Within HSE06, CsCuSe [Cmcm] is found to have a theoretical E$_{g}$ (direct) of 2.773 eV and a harmonic mean of the directional hole effective masses of 0.698 m₀.
Within HSEsol, a (001) slab of monoclinic Ca$_{2}$WO$_{5}$ [C2] (10.7-Å-thick slab) is found to have a theoretical E$_{g}$ (direct) of 5.248 eV.